Calculated properties

When tetragonal Bi2Ga4SSe (I-4m2) is calculated with hybrid DFT (HSE06), the volume is 22.9 Å³/atom.